Simulation summary

MgAgP2 (P-6m2) (at 6 GPa) was studied in DFT (LDA), where its density of states within about 0.2 eV of the Fermi level equals 0.382 states/eV per atom and its mean Fermi velocity equals 7.596 10⁵ m/s. Within revTPSS, BiRuV2O6 (R3) (remark: not the ground state) is found to have a density of states within about 0.2 eV of the Fermi level of 0.765 states/eV per atom, a spin polarisation near the Fermi level of -2.41 % and a largest spin moment on one atom of 1.415 μB.